First-principles data

NaNp5S8 [I-4]
functional: r²SCAN
E_f: -2.10 eV/atom

Br8Ca2KY [P2/m]
functional: r2SCAN+rVV10
conduction-band effective mass at 17° from the normal to the (001) plane: 2.2 m_e
effective mass of electrons at an angle of 17° to the crystallographic a axis: 10 m_e
b-axis electron effective mass: 11 m_e

AlAu2SrZn [I-4m2]
functional: r²SCAN
C_abs/V of a small sphere in water (400–700 nm): 21 μm²/μm³
C_abs/V of a small sphere in water (700–1350 nm): 4.2 μm²/μm³

BaBr6CsNp [P-31c]
functional: r2SCAN+U
E_f: -2.15 eV/atom

FKO2Se [P21/m]
functional: r²SCAN
energy spacing of the two uppermost valence bands: 0.00 eV

PrFe4As12 [Im-3]
functional: r²SCAN
5d-projected local density of states at the Fermi level per eV per praseodymium atom: 0.073
3d-projected local density of states at the Fermi level per eV per iron atom: 0.95
4s-projected local density of states at the Fermi level per eV per arsenic atom: 0.007
4p-projected local density of states at the Fermi level per eV per arsenic atom: 0.12

Al2CoSc [Pnma]
functional: r²SCAN
average Bader charge of Sc: 1.51 e
average Bader charge of Co: -3.62 e
average Bader charge of Al: 1.05 e

FeGa2MnRh4 [P4/mmm]
functional: r²SCAN
total magnetic moment per atom: 1.14 μ_B/atom

CaNiIn4 [Pmma]
functional: r²SCAN
CIE 1976 lightness: 85
CIE a*: 3
b* (CIELAB color): 1
CIELAB chroma C*: 3

Rb2HgZnF6 [Fm-3m]
functional: r²SCAN
average electron effective mass: 0.47 m_e

HfRhIrIn [F-43m]
functional: r²SCAN
ε_2 at 0.5 eV excluding the intraband (Drude) term: 42
ε_2 at 0.75 eV excluding the intraband (Drude) term: 23
ε_2 at 1 eV excluding the intraband (Drude) term: 21
ε_2 at 1.25 eV excluding the intraband (Drude) term: 13
ε_2 at 1.5 eV excluding the intraband (Drude) term: 15
ε_2 at 2 eV excluding the intraband (Drude) term: 17

BaMg3Sn2 [C2/m]
functional: r²SCAN
average Bader charge of Ba: 1.26 e
average Bader charge of Mg: 1.28 e
average Bader charge of Sn: -2.55 e

GaPTa4 [P4/mcc]
functional: r²SCAN
plasma energy: 2.54 eV
rms Fermi velocity ⟨v_F²⟩^(1/2): 2.90 ×10⁵ m/s
electrical resistivity times electron MFP: 24.3 ×10⁻¹⁶ Ω m²
ħω_p,min: 2.52 eV
maximum plasma frequency: 2.55 eV
product of bulk resistivity and mean free path (ρ_0λ) along the optimal axis: 23.2 ×10⁻¹⁶ Ω m²

MnTi4 [I4/m]
functional: r²SCAN
remark: metallic, and in good metals electrons carry most of the heat
bulk/shear modulus ratio: 2.82
longitudinal elastic wave velocity (v_l): 6.06 km s⁻¹
shear wave velocity: 2.98 km s⁻¹
average elastic wave velocity v_m: 3.34 km s⁻¹
Debye temperature T_D: 398 K
minimum lattice thermal conductivity κ_min: 1.1 W/m-K

LaYPdSe3 [P21/m]
functional: HSE
calculated lowest direct bandgap: 0.53 eV
calculated E_g^SOC: 0.47 eV
calculated min. direct gap (incl. SOC): 0.53 eV

Ba3Ga3Zn2 [C2/m]
functional: r²SCAN
average Bader charge of Ba: 1.16 e
average Bader charge of Zn: -0.41 e
average Bader charge of Ga: -0.88 e